Simulation summary

Within r2SCAN+rVV10, perovskite SrZrO3 with 1 Mg for Zr and 2 Nb for Zr in 8 formula units (lowest arrangement found, stress-free, space group P-1) (remark: not checked against measurements) is found to have an average distance from Zr to its bonded neighbors of 2.090 Å, a shortest Zr bond length of 2.059 Å, an ECoN(Zr) of 6, a Δr_max(Zr) from the ideal site of 0.00 Å and a Δr_max(O) from the ideal site of 0.52 Å.